Calculated properties

compound, system, method, remark, result
Si(100)-(2×1):H with H–Si–Si–H dimers, "Mo atom (in Cl4HMo; bonded to H and 4 Cl) of reacted MoOCl4 (split into Cl4Mo (on H) and O (on Si)), surface concentration Γ = 0.85 nm⁻²", r²SCAN ΔSCF on r²SCAN+rVV10 geometries, "its lab check passed, but had no case like this; its calibration, in a metal, may not carry over; other products may be lower; less sure, as electrons probably drifted into a level that the hole pulls down; about the mean of a spin-split line; less sure for a transition metal in a compound", "core-level Mo 3d5/2 binding energy (from the vacuum level of the adsorbate-free surface, calibrated to one measured line) 235.39 eV"
bare Mo(110) surface, "surface Mo atom (bonded to 10 Mo, and to Nb and Cl of the adsorbate; 0.1 Å above the adsorbate-free surface's top heavy atom; one of 4 alike) beside reacted NbCl5 (split into Cl2Nb (on Mo) and 3 × Cl (on Mo)), surface concentration Γ = 0.89 nm⁻²", PBEsol ΔSCF on r²SCAN+rVV10 geometries, "its lab check passed, but had no case like this; other products may be lower", "core-level Mo 3d5/2 binding energy (from the Fermi level, calibrated to one measured line) 227.74 eV; core-level Mo 3d5/2 binding-energy shift (relative to the substrate's own line) -0.16 eV"
"(100)-oriented Si0.5Ge0.5 with a bare surface (tilted dimers, p(2×2) superstructure)", "Mo atom (in C5MoO5; bonded to 5 C, and to Si and Ge of the surface) of reacted Mo(CO)6 (split into C5MoO5 (on Ge and Si) and CO (on Si)), surface concentration Γ = 0.82 nm⁻²", r²SCAN ΔSCF on r²SCAN+rVV10 geometries, "its lab check passed, but had no case like this; one random arrangement of the alloy; its calibration, in a metal, may not carry over; other products may be lower; less sure for a transition metal in a compound", "core-level Mo 3d5/2 binding energy (from the vacuum level of the adsorbate-free surface, calibrated to one measured line) 233.23 eV"
"hydroxylated wurtzite ZnO(10-10) (OH_t 3.0 nm⁻², OH_br 3.0 nm⁻², H2O 3.0 nm⁻²)", "Mo atom (in ClMoO2; bonded to 2 O and Cl, and to O of the surface) of reacted MoO2Cl2 (split into ClHMoO3 (with OH from the slab, with no bond to the surface) and Cl (on Zn)), surface concentration Γ = 0.75 nm⁻²", HSE06 ΔSCF on r²SCAN+rVV10 geometries, "its lab check passed, but had no case like this; its calibration, in a metal, may not carry over; other products may be lower; less sure, as electrons probably drifted into a level that the hole pulls down; functionals disagree widely; less sure for a transition metal in a compound", "core-level Mo 3d5/2 binding energy (from the vacuum level of the adsorbate-free surface, calibrated to one measured line) 238.17 eV"
sandwich of non-crystalline Al2O3 between molybdenum (110) slabs enriched in oxygen by 6.2 atoms per nm², Mo atom (bonded to 2 O at 2.02 to 2.19 Å and 7 Mo at 2.55 to 3.16 Å; bonded to the added O; in the electrode's outer plane) at interstitial O (1.1 Å outside the electrode's outer plane) in a stack, PBEsol ΔSCF on r²SCAN geometries, "atoms' shifts narrowly missed their lab check; one small model of the interface; the stack has a lower, rebuilt form", "core-level Mo 3d5/2 binding energy (from the Fermi level, calibrated to one measured line) 228.37 eV; core-level Mo 3d binding-energy shift (relative to the mean line inside the electrode without the defect) 0.24 eV; initial-state part of the Mo 3d shift (relative to the mean line inside the electrode without the defect) 0.33 eV; final-state (screening) part of the Mo 3d shift (relative to the mean line inside the electrode without the defect) -0.09 eV"
bare Ag(111) surface, "Mo atom (in Cl4Mo; bonded to 4 Cl, and to 2 Ag of the surface) of the adsorbed product of the step MoCl5 → MoCl4* + Cl*, surface concentration Γ = 0.87 nm⁻²", r²SCAN ΔSCF on r²SCAN+rVV10 geometries, "its lab check passed, but had no case like this; may be in another magnetic state; its calibration, in a metal, may not carry over; the product may have lower forms; less sure for a transition metal in a compound", "core-level Mo 3d5/2 binding energy (from the Fermi level, calibrated to one measured line) 226.47 eV"
bare β-Ga2O3(010), "Mo atom (bonded to 6 F, and to O of the surface) of intact adsorbed MoF6, coverage 0.73 per nm²", PBEsol ΔSCF on r²SCAN+rVV10 geometries, "its lab check passed, but had no case like this; the surface is metastable, as it has a lower form; partly dissociated, with a bond stretched by over 18%; its calibration, in a metal, may not carry over; at best metastable, as a reacted form is lower; a bond of the surface opens; less sure, as electrons probably drifted into a level that the hole pulls down; functionals disagree widely; less sure for a transition metal in a compound", "core-level Mo 3d5/2 binding energy (from the vacuum level of the adsorbate-free surface, calibrated to one measured line) 239.19 eV"